DFT results

Within HSE06, C_O+H near the a-SiO2/a-InGaZnO4 interface (model 2) (3.7 Å from interface 1 on the amorphous InGaZnO4 side) (remark: one site in one model; shallow levels aren't counted; the passivant doesn't stay bonded at the defect; includes a wider rearrangement of the stack; its depth differs with its charge) is found to have a stable charge across the gap of amorphous InGaZnO4 of 7 e.

Within r2SCAN, Sn on Ga's site with added F near the interface of amorphous HfO2 on amorphous InGaZnO4 (2.9 Å into the amorphous InGaZnO4 from interface 1) (remark: one site in one model; shallow levels aren't counted; its depth differs with its charge) is found to have a stable charge across the gap of amorphous InGaZnO4 of 0.00 e.

Within TASK, fluorine interstitial near the heterointerface of an amorphous Al2O3 film on amorphous InGaZnO4 (distance to interface 1 = 0.2 Å, in a-Al2O3, CN(Al) = 2 at q = +1, CN(Al) = 3 at q = -1) (remark: one site in one model; shallow levels aren't counted) is found to have a stable charge across the gap of amorphous InGaZnO4 of -1 e.